DFT results

Task: estimate the rev-vdW-DF2 result for *CH3NCH2 → *CH3NCH + *H over Mo(111).
Answer: C-H distance in the transition state (breaking bond) 1.62 Å, magnitude of the transition state's imaginary frequency (rigid slab) 991 cm-1, net Bader charge on the adsorbate in the transition state -0.92 e and zero-point correction to the forward barrier -0.15 eV